## Zr₂Ni₂GaSb [I4̄2d, no. 122]
r2SCAN+rVV10 results
enthalpy of formation: -0.8 eV/atom

## α-molybdenum disilicide [I4/mmm, no. 139]
r2SCAN+rVV10 results
enthalpy of formation: -0.5 eV/atom
measured: formation enthalpy -132 kJ/mol

## D022 tantalum trialuminide
r²SCAN results
enthalpy of formation: -0.4 eV/atom
measured: formation enthalpy -26.1 kcal/mol (298 K)

## AuBe15Ge16P32 [P-4]
r²SCAN results
enthalpy of formation: -0.3 eV/atom

## LiRu₃Al₄ [P4/mmm, no. 123], no spin
r²SCAN results
enthalpy of formation: -0.7 eV/atom

## Ba₈IrO₂ [C2/m, no. 12]
r2SCAN+rVV10 results
enthalpy of formation: -1.1 eV/atom

## Pd₅Au₅In₂ [C2/m, no. 12]
r²SCAN results
enthalpy of formation: -0.3 eV/atom

## BaIrZn₂ [Cmcm, no. 63]
r²SCAN results
enthalpy of formation: -0.3 eV/atom

## CaMgF4 [C2/c]
r²SCAN results
enthalpy of formation: -4.0 eV/atom

## ZrTiZn₂ [P4/mmm, no. 123]
r²SCAN results
enthalpy of formation: -0.3 eV/atom

## YAlGeO₅ [Pbam, no. 55]
r²SCAN results
enthalpy of formation: -3.0 eV/atom

## Ba₃SrHfO₆ [R3̄c, no. 167]
HSEsol results
enthalpy of formation: -3.1 eV/atom